First-principles data

Formula; Space group; Method; Remark; Result
NdIr2PtB2 (neodymium iridium platinum boride); Cmmm; r2SCAN+rVV10; 4f levels left out; calculated band gap Eg 0.0 eV
K2Mn2AsP; P4mm; r2SCAN meta-GGA; -; CBM effective mass 1.77 mₑ
Na5LuMo4O16 (sodium lutetium molybdenum oxide); I41/a; r2SCAN meta-GGA; -; magnetization M 0.0 μB per atom
intermetallic ZnAl3; Pm-3m; r2SCAN, from the optical spectrum; -; free-carrier plasma frequency ωp 11.86 eV